Calculated properties

At the BEEF-vdW level, ordered InGaGeTe$_{1.5}$Se$_{1.5}$ [Amm2, no. 38] (remark: doubtful: the cell and its end members may not have kept one structure) shows an energy of mixing from InGeGaTe3 and InGeGaSe3 in the I4mm structure of 12.31 meV/atom.

At the WC level, ordered InGaGeTe$_{0.5}$Se$_{2.5}$ [Amm2, no. 38] (remark: doubtful: it includes the strain energy of another functional's geometry) shows an energy of mixing from InGeGaTe3 and InGeGaSe3 in the I4mm structure of -4.637 meV/atom.